{"compound": "Ti2RuZn", "space_group": "P4/mmm, tetragonal", "method": "r²SCAN", "electrons per atom (filled shells, Ti 3d)": 3.0, "band centre from the Fermi level (filled shells, Ti 3d) [eV]": -1.98, "electrons per atom (filled shells, Ru 4d)": 7.4, "band centre from the Fermi level (filled shells, Ru 4d) [eV]": -2.84, "electrons per atom (filled shells, Zn 3d)": 9.9, "band centre from the Fermi level (filled shells, Zn 3d) [eV]": -7.43}
{"compound": "AgPS3", "space_group": "C2/m, monoclinic", "method": "r²SCAN", "electrons per atom (filled shells, Ag 4d)": 9.9, "band centre from the valence band top (filled shells, Ag 4d) [eV]": -2.87, "electrons per atom (filled shells, P 3p)": 2.8, "electrons per atom (filled shells, S 3p)": 4.5, "band centre from the valence band top (filled shells, S 3p) [eV]": -3.10}
{"compound": "La2Cu2O2TeSe", "space_group": "P4mm, tetragonal", "method": "r²SCAN", "electrons per atom (filled shells, O 2p)": 4.7, "band centre from the valence band top (filled shells, O 2p) [eV]": -3.92, "electrons per atom (filled shells, Te 5s)": 1.7, "band centre from the valence band top (filled shells, Te 5s) [eV]": -11.70, "electrons per atom (filled shells, Te 5p)": 4.8, "band centre from the valence band top (filled shells, Te 5p) [eV]": -3.19}
{"compound": "La2AgAu3", "space_group": "Fmmm, orthorhombic", "method": "r²SCAN", "electrons per atom (filled shells, La 5d)": 2.2, "band centre from the Fermi level (filled shells, La 5d) [eV]": -2.58, "electrons per atom (filled shells, La 4f)": 0.2, "band centre from the Fermi level (filled shells, La 4f) [eV]": -2.17, "electrons per atom (filled shells, Ag 4d)": 9.8, "band centre from the Fermi level (filled shells, Ag 4d) [eV]": -5.08}
{"compound": "Gd2GeO5", "space_group": "P21/c, monoclinic", "method": "r²SCAN", "electrons per atom (filled shells, Gd 5d)": 1.1, "band centre from the valence band top (filled shells, Gd 5d) [eV]": -2.40, "electrons per atom (filled shells, Gd 4f)": 7.1, "band centre from the valence band top (filled shells, Gd 4f) [eV]": -2.19, "electrons per atom (filled shells, Ge 4s)": 0.5, "band centre from the valence band top (filled shells, Ge 4s) [eV]": -6.56}
{"compound": "LaIr2Sb2", "space_group": "P4/nmm, tetragonal", "method": "r²SCAN", "electrons per atom (filled shells, Sb 5s)": 1.5, "band centre from the Fermi level (filled shells, Sb 5s) [eV]": -10.51, "electrons per atom (filled shells, Sb 5p)": 3.3, "band centre from the Fermi level (filled shells, Sb 5p) [eV]": -4.35}
{"compound": "NbInSb", "space_group": "Fddd", "method": "r²SCAN", "electrons per atom (filled shells, Nb 4d)": 4.4, "band centre from the Fermi level (filled shells, Nb 4d) [eV]": -1.92, "electrons per atom (filled shells, In 5s)": 1.2, "band centre from the Fermi level (filled shells, In 5s) [eV]": -5.13, "electrons per atom (filled shells, In 5p)": 1.9, "band centre from the Fermi level (filled shells, In 5p) [eV]": -2.89}
{"compound": "C12H10N2O7S2Zn2", "space_group": "P-1, triclinic", "method": "r²SCAN+rVV10", "electrons per atom (filled shells, N 2p)": 3.6, "band centre from the valence band top (filled shells, N 2p) [eV]": -4.96, "electrons per atom (filled shells, H 1s)": 0.6, "band centre from the valence band top (filled shells, H 1s) [eV]": -6.31, "electrons per atom (filled shells, Zn 3d)": 9.9, "band centre from the valence band top (filled shells, Zn 3d) [eV]": -4.81}
{"compound": "C8H6F3NO", "space_group": "P-1, triclinic", "method": "r²SCAN+rVV10", "electrons per atom (filled shells, N 2p)": 4.1, "band centre from the valence band top (filled shells, N 2p) [eV]": -4.75, "electrons per atom (filled shells, F 2p)": 5.2, "band centre from the valence band top (filled shells, F 2p) [eV]": -5.40}
{"compound": "NbNi9Ge2", "space_group": "P4/mmm", "method": "r²SCAN", "electrons per atom (filled shells, Nb 4d)": 4.4, "band centre from the Fermi level (filled shells, Nb 4d) [eV]": -3.91, "electrons per atom (filled shells, Ni 3d)": 8.9, "band centre from the Fermi level (filled shells, Ni 3d) [eV]": -2.36, "electrons per atom (filled shells, Ge 4s)": 1.5, "band centre from the Fermi level (filled shells, Ge 4s) [eV]": -10.11}
{"compound": "KTl2IrBr8", "space_group": "P2/m, monoclinic", "method": "r²SCAN+rVV10", "electrons per atom (filled shells, K 3p)": 6.0, "band centre from the Fermi level (filled shells, K 3p) [eV]": -13.16, "electrons per atom (filled shells, Tl 6s)": 1.7, "band centre from the Fermi level (filled shells, Tl 6s) [eV]": -4.60, "electrons per atom (filled shells, Tl 6p)": 1.1, "electrons per atom (filled shells, Ir 5d)": 7.5}
{"compound": "ZrCrP", "space_group": "I4/mmm, tetragonal", "method": "r²SCAN", "electrons per atom (filled shells, Zr 4d)": 3.3, "band centre from the Fermi level (filled shells, Zr 4d) [eV]": -2.70, "electrons per atom (filled shells, Cr 3d)": 5.1, "band centre from the Fermi level (filled shells, Cr 3d) [eV]": -2.47, "electrons per atom (filled shells, P 3p)": 3.7, "band centre from the Fermi level (filled shells, P 3p) [eV]": -4.78}
{"compound": "Mn2Pd9Bi", "space_group": "P4/mmm, tetragonal", "method": "r²SCAN", "electrons per atom (filled shells, Mn 3d)": 5.4, "band centre from the Fermi level (filled shells, Mn 3d) [eV]": -2.93, "electrons per atom (filled shells, Pd 4d)": 9.4, "band centre from the Fermi level (filled shells, Pd 4d) [eV]": -2.67, "electrons per atom (filled shells, Bi 6s)": 1.7, "band centre from the Fermi level (filled shells, Bi 6s) [eV]": -11.22}
{"compound": "HfZr3Ru4", "space_group": "R-3m, rhombohedral", "method": "r²SCAN", "electrons per atom (filled shells, Hf 5d)": 2.8, "band centre from the Fermi level (filled shells, Hf 5d) [eV]": -3.01, "electrons per atom (filled shells, Zr 4d)": 2.9, "band centre from the Fermi level (filled shells, Zr 4d) [eV]": -3.00, "electrons per atom (filled shells, Ru 4d)": 7.4, "band centre from the Fermi level (filled shells, Ru 4d) [eV]": -2.84}
{"compound": "Ta2CrMn8Al", "space_group": "Cm", "method": "r²SCAN", "electrons per atom (filled shells, Al 3p)": 2.7, "band centre from the Fermi level (filled shells, Al 3p) [eV]": -3.45}
{"compound": "C12H8INO2", "space_group": "Fdd2, orthorhombic", "method": "r²SCAN+rVV10", "electrons per atom (filled shells, C 2p)": 2.8, "band centre from the valence band top (filled shells, C 2p) [eV]": -4.92, "electrons per atom (filled shells, H 1s)": 0.7, "band centre from the valence band top (filled shells, H 1s) [eV]": -6.05, "electrons per atom (filled shells, O 2p)": 4.4, "band centre from the valence band top (filled shells, O 2p) [eV]": -3.93}
{"compound": "In3HfI7", "space_group": "Cm", "method": "r²SCAN+rVV10", "electrons per atom (filled shells, In 5s)": 1.9, "band centre from the valence band top (filled shells, In 5s) [eV]": -3.19, "electrons per atom (filled shells, In 5p)": 1.0, "electrons per atom (filled shells, Hf 5d)": 2.7, "electrons per atom (filled shells, I 5p)": 5.2, "band centre from the valence band top (filled shells, I 5p) [eV]": -2.47}
{"compound": "B1 RbBr", "method": "r²SCAN+rVV10", "electrons per atom (filled shells, Rb 4p)": 6.0, "band centre from the valence band top (filled shells, Rb 4p) [eV]": -8.69, "electrons per atom (filled shells, Br 4p)": 5.8, "band centre from the valence band top (filled shells, Br 4p) [eV]": -0.37}
{"compound": "Ac2ScMoO6", "space_group": "P21/c", "method": "r²SCAN+U", "electrons per atom (filled shells, Mo 4d)": 4.0, "band centre from the valence band top (filled shells, Mo 4d) [eV]": -2.78, "electrons per atom (filled shells, O 2p)": 4.8, "band centre from the valence band top (filled shells, O 2p) [eV]": -3.48}
{"compound": "ZrMnRh4Zn2", "space_group": "P4/mmm, tetragonal", "method": "r²SCAN", "electrons per atom (filled shells, Zr 4d)": 3.0, "band centre from the Fermi level (filled shells, Zr 4d) [eV]": -2.99, "electrons per atom (filled shells, Mn 3d)": 5.5, "band centre from the Fermi level (filled shells, Mn 3d) [eV]": -2.79, "electrons per atom (filled shells, Rh 4d)": 8.5, "band centre from the Fermi level (filled shells, Rh 4d) [eV]": -2.45}
{"compound": "C2H8NO2P", "space_group": "P21/c, monoclinic", "method": "r²SCAN+rVV10", "electrons per atom (filled shells, O 2p)": 5.0, "band centre from the valence band top (filled shells, O 2p) [eV]": -2.03, "electrons per atom (filled shells, N 2p)": 4.0, "band centre from the valence band top (filled shells, N 2p) [eV]": -6.69}
{"compound": "Hf3Pd4In", "space_group": "P4/mmm, tetragonal", "method": "r²SCAN", "electrons per atom (filled shells, Hf 5d)": 2.8, "band centre from the Fermi level (filled shells, Hf 5d) [eV]": -2.92, "electrons per atom (filled shells, Pd 4d)": 9.2, "band centre from the Fermi level (filled shells, Pd 4d) [eV]": -3.93, "electrons per atom (filled shells, In 5s)": 1.1, "band centre from the Fermi level (filled shells, In 5s) [eV]": -6.46}
{"compound": "AcInF6", "space_group": "Fm-3m, cubic", "method": "r²SCAN", "electrons per atom (filled shells, Ac 5f)": 0.4, "band centre from the valence band top (filled shells, Ac 5f) [eV]": -0.89, "electrons per atom (filled shells, F 2p)": 5.6, "band centre from the valence band top (filled shells, F 2p) [eV]": -0.96}
{"compound": "smithite AgAsS2", "method": "r²SCAN", "electrons per atom (filled shells, Ag 4d)": 9.9, "band centre from the valence band top (filled shells, Ag 4d) [eV]": -3.06, "electrons per atom (filled shells, As 4s)": 1.8, "band centre from the valence band top (filled shells, As 4s) [eV]": -10.42, "electrons per atom (filled shells, As 4p)": 2.7, "electrons per atom (filled shells, S 3p)": 4.6}
{"compound": "NiTa2Te2O10", "space_group": "P-1, triclinic", "method": "r²SCAN+U", "electrons per atom (filled shells, Te 5p)": 1.8, "band centre from the valence band top (filled shells, Te 5p) [eV]": -4.64, "electrons per atom (filled shells, O 2p)": 5.0, "band centre from the valence band top (filled shells, O 2p) [eV]": -2.84}
{"compound": "GdCrOS2", "space_group": "C2/m", "method": "r²SCAN", "electrons per atom (filled shells, O 2p)": 4.9, "band centre from the valence band top (filled shells, O 2p) [eV]": -4.15, "electrons per atom (filled shells, S 3p)": 4.7, "band centre from the valence band top (filled shells, S 3p) [eV]": -3.21}
{"compound": "Sr2CaAg4Zn3", "space_group": "P-4m2, tetragonal", "method": "r²SCAN", "electrons per atom (filled shells, Ag 4d)": 9.9, "band centre from the Fermi level (filled shells, Ag 4d) [eV]": -5.10, "electrons per atom (filled shells, Zn 3d)": 10, "band centre from the Fermi level (filled shells, Zn 3d) [eV]": -7.43}
{"compound": "TaNb2Ir3", "space_group": "P4/mmm, tetragonal", "method": "r²SCAN", "electrons per atom (filled shells, Ta 5d)": 3.9, "band centre from the Fermi level (filled shells, Ta 5d) [eV]": -3.05, "electrons per atom (filled shells, Nb 4d)": 4.2, "band centre from the Fermi level (filled shells, Nb 4d) [eV]": -2.68, "electrons per atom (filled shells, Ir 5d)": 7.9, "band centre from the Fermi level (filled shells, Ir 5d) [eV]": -3.29}
{"compound": "Ag3SbF8", "space_group": "C222, orthorhombic", "method": "r²SCAN+rVV10", "electrons per atom (filled shells, F 2p)": 5.6, "band centre from the valence band top (filled shells, F 2p) [eV]": -4.59}
{"compound": "Nd2AlGe6", "space_group": "C2/m, monoclinic", "method": "r²SCAN", "electrons per atom (filled shells, Ge 4p)": 2.7, "band centre from the Fermi level (filled shells, Ge 4p) [eV]": -3.51}
{"compound": "Cr(NH3)4ICl2", "space_group": "C2/m, monoclinic", "method": "r²SCAN+U+rVV10", "electrons per atom (filled shells, I 5p)": 5.7, "band centre from the valence band top (filled shells, I 5p) [eV]": -0.26, "electrons per atom (filled shells, Cl 3p)": 5.6, "band centre from the valence band top (filled shells, Cl 3p) [eV]": -1.77}
{"compound": "CrMnGa", "space_group": "I4mm, tetragonal", "method": "r²SCAN", "electrons per atom (filled shells, Cr 3d)": 5.1, "band centre from the Fermi level (filled shells, Cr 3d) [eV]": -2.40, "electrons per atom (filled shells, Mn 3d)": 5.6, "band centre from the Fermi level (filled shells, Mn 3d) [eV]": -3.25, "electrons per atom (filled shells, Ga 4s)": 1.2, "band centre from the Fermi level (filled shells, Ga 4s) [eV]": -7.38}